Computed values

Crystal & System & Functional & Remark & ¹⁷O NMR quadrupolar coupling parameter C_Q [MHz] & EFG asymmetry parameter η \\
\hline
low-density amorphous structure of InGaZnO₄ at 4.75 grams per cubic centimetre & O atom (bonded to 1 In, 2 Ga and 1 Zn; to 1 In, 1 Ga and 1 Zn without the defect; 2.94 Å from the defect) at interstitial H (charge -1; as H on metal; nearest metals In at 1.7 Å, Zn at 3.2 Å, Ga at 3.4 Å, Ga at 3.7 Å and Zn at 3.8 Å) & DFT (r2SCAN) & such values missed their lab check; a learned potential made the glass; usually not the lowest form at this charge; the sign means little, as η is near 1 & -2.91 & 0.96 \\